Simulation summary

La2Ni3AgSn4 (space group P-4m2) / r2SCAN / orbital-resolved DOS at EF for La 5d (eV⁻¹ per La atom) 0.64 / orbital-resolved DOS at EF for La 4f (eV⁻¹ per La atom) 0.089 / orbital-resolved DOS at EF for Ni 3d (eV⁻¹ per Ni atom) 0.57 / orbital-resolved DOS at EF for Ag 4d (eV⁻¹ per Ag atom) 0.067 / orbital-resolved DOS at EF for Sn 5s (eV⁻¹ per Sn atom) 0.039 / orbital-resolved DOS at EF for Sn 5p (eV⁻¹ per Sn atom) 0.33
CuLaBN (space group P4/nmm, tetragonal) / r2SCAN / orbital-resolved DOS at EF for La 5d (eV⁻¹ per La atom) 0.45 / orbital-resolved DOS at EF for La 4f (eV⁻¹ per La atom) 0.12 / orbital-resolved DOS at EF for Cu 3d (eV⁻¹ per Cu atom) 0.16 / orbital-resolved DOS at EF for B 2p (eV⁻¹ per B atom) 0.51 / orbital-resolved DOS at EF for N 2p (eV⁻¹ per N atom) 0.22
PtZr6Br15 (space group Im-3m) / r2SCAN+rVV10 / orbital-resolved DOS at EF for Pt 5d (eV⁻¹ per Pt atom) 1.04 / orbital-resolved DOS at EF for Zr 4d (eV⁻¹ per Zr atom) 1.42 / orbital-resolved DOS at EF for Br 4p (eV⁻¹ per Br atom) 0.049
Sn8MgLa2 (space group P4/mmm, tetragonal) / r2SCAN / orbital-resolved DOS at EF for La 5d (eV⁻¹ per La atom) 0.42 / orbital-resolved DOS at EF for La 4f (eV⁻¹ per La atom) 0.18 / orbital-resolved DOS at EF for Sn 5s (eV⁻¹ per Sn atom) 0.071 / orbital-resolved DOS at EF for Sn 5p (eV⁻¹ per Sn atom) 0.43
PtBa2 (space group P-3m1, trigonal) / r2SCAN+rVV10 / orbital-resolved DOS at EF for Ba 5d (eV⁻¹ per Ba atom) 0.44 / orbital-resolved DOS at EF for Pt 5d (eV⁻¹ per Pt atom) 0.031
Au6Sr5 (space group Cmmm, orthorhombic) / r2SCAN / orbital-resolved DOS at EF for Sr 4d (eV⁻¹ per Sr atom) 0.46 / orbital-resolved DOS at EF for Au 5d (eV⁻¹ per Au atom) 0.034
Sc4CSb2N (space group P-3m1) / r2SCAN / orbital-resolved DOS at EF for Sc 3d (eV⁻¹ per Sc atom) 0.75 / orbital-resolved DOS at EF for C 2p (eV⁻¹ per C atom) 0.029 / orbital-resolved DOS at EF for Sb 5s (eV⁻¹ per Sb atom) 0.017 / orbital-resolved DOS at EF for Sb 5p (eV⁻¹ per Sb atom) 0.40 / orbital-resolved DOS at EF for N 2p (eV⁻¹ per N atom) 0.066
YNa2F6 (space group P-62m, hexagonal) / r2SCAN / orbital-resolved DOS at EF for Y 4d (eV⁻¹ per Y atom) 0.010 / orbital-resolved DOS at EF for F 2p (eV⁻¹ per F atom) 1.24